| Compound | Space group | Case | Method | Remark | Formation enthalpy [eV] |
|---|---|---|---|---|---|
| ordered In<sub>0.375</sub>Ga<sub>0.625</sub>Se<sub>0.5</sub>S<sub>0.5</sub> | P1 | O<sub>i</sub><sup>×</sup> center, 32-atom cell, from the pure elements | LDA | doubtful: it includes the strain energy of another functional's geometry | -2.05 |
| K<sub>4</sub>CdCl<sub>6</sub> | R-3c | Cd<sub>K</sub><sup>×</sup> center (8-fold site), 44-atom cell, from the pure elements | LDA | doubtful: it includes the strain energy of another functional's geometry | 4.21 |
| LaRuIrP<sub>2</sub> | P4/nmm | La<sub>i</sub><sup>×</sup> center, 30-atom cell, from the pure elements | r2SCAN | - | 6.53 |
| cubic ZrAl<sub>3</sub> | - | Zr<sub>Al</sub><sup>×</sup> center, 32-atom cell, Al-rich | SevenNet-0 (machine-learned potential) | - | 2.67 |
| InAl7As8 | Pmm2 | neutral As vacancy (site 2 of 6), 32-atom cell, from the pure elements | r2SCAN+rVV10 | - | 4.72 |
| Cs<sub>2</sub>Ag<sub>2</sub>HfSe<sub>4</sub> | C222 | V<sub>Cs</sub><sup>×</sup> center, 36-atom cell, from the pure elements | r2SCAN-L | doubtful: it includes the strain energy of another functional's geometry | 3.25 |
| Ag3In | C2/m | neutral Ag vacancy (site 3 of 3), 32-atom cell, In-rich | PET-OMat-S (machine-learned potential) | - | 0.35 |
| CaFe<sub>2</sub>SiP | I4mm | V<sub>Si</sub><sup>×</sup> center, 25-atom cell, from the pure elements | HSE06 | doubtful: it includes the strain energy of another functional's geometry | -5.27 |
| Mn2ZnC | P63/mmc | neutral Zn vacancy, 32-atom cell, from the pure elements | HSE06 | doubtful: it includes the strain energy of another functional's geometry | 1.44 |
| BaHfS<sub>3</sub> | Cmcm | V<sub>Ba</sub><sup>×</sup> center, 30-atom cell, from the pure elements | HSE06 | doubtful: it includes the strain energy of another functional's geometry | 7.24 |
| Rh<sub>2</sub>Ni<sub>5</sub>Al<sub>7</sub> | P2/m | Ni<sub>Al</sub><sup>×</sup> center (site 4 of 4), 28-atom cell, from the pure elements | LDA | doubtful: it includes the strain energy of another functional's geometry | 1.69 |
| KBaSb | P31m | V<sub>K</sub><sup>×</sup> center, 27-atom cell, from the pure elements | LDA | doubtful: it includes the strain energy of another functional's geometry | 1.76 |
| Pb8S3Se3Te2 | Pm | neutral Se vacancy (site 1 of 3), 32-atom cell, from the pure elements | LDA | doubtful: it includes the strain energy of another functional's geometry | 2.33 |
| GeSi7 | R3m | neutral Ge vacancy (site 1 of 2), 48-atom cell, Ge-rich | r2SCAN | - | 3.70 |
| SrAgGe<sub>3</sub> | I4mm | V<sub>Ag</sub><sup>×</sup> center, 25-atom cell, from the pure elements | r2SCAN | - | 0.53 |
| HgGaAlS<sub>3</sub>Se | P1 | V<sub>Ga</sub><sup>×</sup> center, 35-atom cell, from the pure elements | PBEsol | - | 4.46 |